Computed values

crystal  case  theory  remark  average length of the bonds undergoing the stretching vibration [Å]
hydroxylated α-cristobalite SiO₂(101) (single silanols, 4.9 OH/nm²)  band of the O-H stretch of OH bonded to Hf and Si (one mode per cell) at the reacting site after the step O-HfCl(OH)2* + H2O → O-Hf(OH)3* + HCl (earlier: HfCl4 binds at O-H and loses Cl as HCl, then H2O replaces the grafted group's Cl with OH, releasing HCl (twice)), 1.6 nm² surface cell  GGA-PBEsol  the product may have lower forms  0.982
β-Si3N4(0001) with 6.0 NH2 and 6.0 NH per nm²  band of the antisymmetric N-H stretch of NH2 bonded to Hf (2 modes per cell) at the reacting site after the step N-Hf(NH2)(NMe2)2* + NH3 → N-Hf(NH2)2(NMe2)* + HNMe2 (earlier: Hf(NMe2)4 binds at N-H and loses NMe2 as HNMe2, then NH3 replaces the grafted group's NMe2 with NH2, releasing HNMe2), 1.5 nm² cell  GGA-PBEsol  another conformer than in r2SCAN+rVV10; the product may have lower forms  1.022